When an antipolar o-Hf0.5Zr0.5O2 (211) film (Pbca, freestanding, 5 cation layers thick) ((hkl) in the 10.0 × 5.2 × 5.1 Å cell setting, Hf/Zr ordered in alternate planes, in-plane εxx = εyy = -3%, no adsorbates) is calculated with r2SCAN+rVV10 (remark: not checked against measurements; the k-mesh can miss a band edge), the χ (from bulk CBM, face with higher E_vac) is 3.19 eV and the electron affinity from the bulk CBM at the surface with the lower vacuum level is 2.52 eV.